Calculated properties

Co3Ni4(107) slab (space group I4/mmm), Co3Ni4-terminated, with Co3Ni4 beneath by r²SCAN => vertical relaxation of surface nickel (negative towards the centre of the slab) -0.03 Å, vertical relaxation of surface cobalt (negative towards the centre of the slab) -0.05 Å
BaPt2P (space group I41/amd), (116) surface, ending in half a plane of Pt over BaPtP by r2SCAN+rVV10 => vertical relaxation of surface platinum (negative towards the centre of the slab) -0.18 Å